Simulation summary

[PBEsol] SiO2(101) (α-cristobalite, 4.9 single silanols/nm²), band of the bend of OH bonded to Si (mixed with the Si-O stretch of OH bonded to Si; one mode per cell) at the reacting site before the step O-HfCl3* + H2S → O-HfCl2(SH)* + HCl (earlier: HfCl4 binds at O-H and loses Cl as HCl), 1.6 nm² per periodic cell (remark: not checked against measurements): surface-normal component of the infrared intensity per cell = 50 km/mol
[PBEsol] bare Si(001)-2×1, band of the symmetric Ge-H stretch of GeH3 bonded to Si (one mode per cell) at the reacting site after the step GeH4(g) → GeH3* + H* (at the two atoms of one dimer (bare Si and bare Si)), 2.4 nm² per periodic cell (remark: not checked against measurements; the product may have lower forms): surface-normal component of the infrared intensity per cell = 23 km/mol
[PBEsol] β-Si3N4(0001) with 6.0 NH2/nm² and 6.0 NH/nm², band of the antisymmetric Si-N stretch of NH bonded to two Si (one mode per cell) at the reacting site before the step N-H* + Hf(NMe2)4 → N-Hf(NMe2)3* + HNMe2, 1.5 nm² per periodic cell (remark: not checked against measurements; less sure, as it couples to atoms that were held; rough, from few k-points): IR intensity per cell summed over both in-plane directions = 510 km/mol